Computed values

Formula, Space group, System, Method, Remark, Formation energy [eV]
Li2TaNbO6, R3, "neutral H interstitial, 40-atom cell, from the pure elements", DFT-PBE, -, 1.16
ordered Zr0.25Ti0.75O2, "Cmmm, #65", "neutral Zr vacancy defect, vs. pure elements, 48 atoms/cell", DFT-r2SCAN, doubtful, 16.84
ordered NbMoGe1.5Si2.5, "Amm2, #38", "neutral Ge vacancy defect (site 3 of 3), vs. pure elements, 36 atoms/cell", PET-MAD-S 1.6 (machine-learned potential), -, 2.10
PdTe2, P-3m1, "neutral O interstitial, 27-atom cell, Pd-rich", LAK, doubtful: it includes the strain energy of another functional's geometry, 0.51
MoSeTe, "P-6m2, #187", "neutral Mo vacancy defect (next to 6 Te), vs. pure elements, 24 atoms/cell", RPBE, doubtful: it includes the strain energy of another functional's geometry, 2.71
ordered Cd0.5Hg0.5S, "P3m1, #156", "neutral S vacancy defect (site 5 of 6), vs. pure elements, 36 atoms/cell", DFT-PBEsol, -, 2.07
MgSnP2, I-42d, "neutral Mg vacancy, 32-atom cell, from the pure elements", SevenNet-0 (machine-learned potential), -, 3.05
ordered Hf1.5Zr1.5N2O3, "Cm, #8", "neutral O vacancy defect (site 2 of 6), vs. pure elements, 32 atoms/cell", DFT-r2SCAN, doubtful, 6.87
CoNiSi4, R-3m, "neutral Si vacancy (10-fold site), 24-atom cell, from the pure elements", vdW-DF-cx, doubtful: it includes the strain energy of another functional's geometry, 2.34
Li6LaYBi4, P2/m, "neutral Y-on-Li antisite (site 3 of 4), 24-atom cell, from the pure elements", DFT-PBE, -, 0.30
Mg2CdHgTe4, Pm, "neutral Mg vacancy (site 1 of 2), 32-atom cell, from the pure elements", DFT (LDA), doubtful: it includes the strain energy of another functional's geometry, 4.17
Ti5Se4, "I4/m, #87", "neutral C at an interstitial site, supercell of 27 atoms, under titanium-rich conditions", PET-OMAD-S (machine-learned potential), -, 1.52
CdO, "Fm-3m, #225", "neutral Cd self-interstitial, supercell of 32 atoms, under oxygen-rich conditions", PBEsol+D3, -, 6.72
ZnN2H4Se, P21, "neutral Zn-on-Se antisite, 32-atom cell, from the pure elements", DFT-r2SCAN, doubtful: it includes the strain energy of another functional's geometry, 4.74
CuGaSSe, "I2_12_12_1, #24", "neutral Se vacancy defect, vs. pure elements, 32 atoms/cell", PET-MAD-S 1.6+D3(BJ) (machine-learned potential), -, 2.79
HfTa4C5, "C2/m, #12", "neutral Ta vacancy defect (site 2 of 2), vs. pure elements, 30 atoms/cell", MACE-MPA-0 (machine-learned potential), -, 4.57
TiW2B6, R-3m, "neutral W-on-Ti antisite, 36-atom cell, from the pure elements", r2SCAN+SOC, doubtful: it includes the strain energy of another functional's geometry, 3.76
inverse Heusler Mn2CoSi, "F-43m, #216", "neutral Co vacancy defect, vs. pure elements, 32 atoms/cell", LAK, doubtful: it includes the strain energy of another functional's geometry, 1.72
SnSiC2, P63mc, "neutral Si interstitial, 32-atom cell, from the pure elements", DFT-r2SCAN, doubtful: it includes the strain energy of another functional's geometry, 6.68
ordered WS1.5Se0.5, "P3m1, #156", "neutral S vacancy defect (site 3 of 3), vs. pure elements, 24 atoms/cell", r2SCAN+D3(BJ)-ATM+SOC, doubtful: it includes the strain energy of another functional's geometry, 3.52
CrGaO3, R3c, "neutral O vacancy, 40-atom cell, from the pure elements", DFT-PBEsol, -, 4.84
ordered InSe0.5S0.5, "P3m1, #156", "neutral In vacancy defect (site 3 of 4), vs. pure elements, 32 atoms/cell", PBE+D3(BJ), -, 2.67
BaHCl, P4/nmm, "neutral H interstitial, 24-atom cell, from the pure elements", optB88-vdW, doubtful: it includes the strain energy of another functional's geometry, 1.90
MgZn5O6, "P3m1, #156", "neutral O vacancy defect (site 1 of 6), vs. pure elements, 36 atoms/cell", DFT-r2SCAN, doubtful: it includes the strain energy of another functional's geometry, 4.44
Mg2AsH, P4/mmm, "neutral H interstitial, 32-atom cell, from the pure elements", DFT-PBEsol, -, 1.42
YSc2AlN4, "R3m, #160", "neutral Al vacancy defect, vs. pure elements, 32 atoms/cell", SevenNet-0+D3(BJ) (machine-learned potential), -, 7.57
YMgBiSb, "P4/nmm, #129", "neutral Mg vacancy defect, vs. pure elements, 32 atoms/cell", MACE-MPA-0 (machine-learned potential), -, -0.06
HfAl3, C2/m, "neutral Hf vacancy, 32-atom cell, Al-rich", DFT-PBEsol, -, 0.63
HfZr3N4, C2/m, "neutral Hf vacancy, 32-atom cell, from the pure elements", PET-MAD-S 1.6 (machine-learned potential), -, 2.36
Zr3TaC4, "R-3m, #166", "neutral Zr-on-Ta antisite, vs. pure elements, 32 atoms/cell", SCAN, doubtful: it includes the strain energy of another functional's geometry, -0.71
ordered Si0.5Sn0.5, "Ama2, #40", "neutral H at an interstitial site, supercell of 48 atoms, under tin-rich conditions", revTPSS, doubtful: it includes the strain energy of another functional's geometry, 0.49
TiSnSe4, "P-3m1, #164", "neutral Sn vacancy defect, vs. pure elements, 24 atoms/cell", SevenNet-l3i5 (machine-learned potential), doubtful: it includes the strain energy of another functional's geometry, 2.16